formula	space group	system	method	remark	result
alpha-quartz SiO2	-	Hf atom occupying a Si lattice site adjacent to a N atom occupying an O lattice site, charge +2, C1 symmetry, local vibrational mode: the only one, mainly a stretch of O-N	PBEsol at r2SCAN's lattice	its lab check passed, but had no case like this; may lie within the host's longitudinal optical band	harmonic wavenumber 1297 cm-1
beta-Si3N4	-	Mg atom occupying a Si lattice site adjacent to a N vacancy defect, charge +1, Cs symmetry, local vibrational mode: the highest of 2, mostly of atoms other than the defect's Mg	PBEsol at r2SCAN's lattice	-	harmonic wavenumber 1181 cm-1
InGaZnO4	#10	Al atom occupying a Ga lattice site adjacent to an O self-interstitial, Ga and Zn ordered in rows, charge +2, C1 symmetry, local vibrational mode: the highest of 5	RPBE at r2SCAN's lattice	its lab check passed, but had no case like this	harmonic wavenumber 850 cm-1
GaN(10-10), with one F on each top Ga and one H on each top N	-	band of the Ga-F stretch of F bonded to Ga (6 modes per cell), 1.0 nm² cell	rev-vdW-DF2	-	harmonic wavenumber (intensity-weighted mean) 631 cm-1
GaP	-	Cd atom occupying a Ga lattice site adjacent to the H interstitial, charge 0, C3v symmetry, local vibrational mode: the highest of 4, mainly a stretch of P-H	PBEsol at r2SCAN's lattice	-	harmonic wavenumber (64-site cell, one k-point) 2433 cm-1
clean Si(111)-2×2 with adatoms	-	band of the rock of SiH3 bonded to Si (2 modes per cell) at the reacting site after the step SiH4(g) → SiH3* + H* (at an adatom and the nearest rest atom (bare Si and bare Si)), 1.5 nm² cell	rev-vdW-DF2	the product may have lower forms	harmonic wavenumber (intensity-weighted mean) 501 cm-1
4H-SiC	P63mc	B on Si's site next to interstitial C, 4H polytype, charge -1, Cs symmetry, local vibrational mode: the 2nd highest of 3	PBEsol at r2SCAN's lattice	-	harmonic wavenumber 1054 cm-1
AlN(10-10) surface with each top-layer Al capped by one NH2 and each top-layer N by one H	-	band of the rock of NH2 bonded to Al (2 modes per cell) at the reacting site before the step N-H* + SiMe3(NMe2) → N-SiMe3* + HNMe2, cell covering 0.9 square nanometres	PBEsol	less sure, as it couples to atoms that were held	harmonic wavenumber (intensity-weighted mean) 733 cm-1
C	#227	substitutional Be adjacent to the H interstitial, charge -1, Cs symmetry, local vibrational mode: the 3rd highest of 3	RPBE at r2SCAN's lattice	-	harmonic wavenumber 1393 cm-1
HfZrO4	Pc	interstitial H next to interstitial O, polar orthorhombic phase, Hf and Zr in alternate (001) planes, charge -1, at a 3-fold site of O, C1 symmetry, local vibrational mode: the 3rd highest of 3 found about its light atoms, a bend or wag of H across its bond to O	RPBE at r2SCAN's lattice	further local modes may be missing	harmonic wavenumber 902 cm-1
monoclinic HfO2	-	Ba atom occupying a Hf lattice site adjacent to a N atom occupying an O lattice site, charge +2, at a 3-fold site of O, C1 symmetry, local vibrational mode: the highest of 2, mainly a stretch of O-N	PBEsol at r2SCAN's lattice	its lab check passed, but had no case like this	harmonic wavenumber 1096 cm-1
alpha-Al2O3	#167	C atom occupying an O lattice site adjacent to a Ca atom occupying an Al lattice site, charge +1, C1 symmetry, local vibrational mode: the 2nd highest of 2	RPBE at r2SCAN's lattice	its lab check passed, but had no case like this	harmonic wavenumber (80-site cell, one k-point) 946 cm-1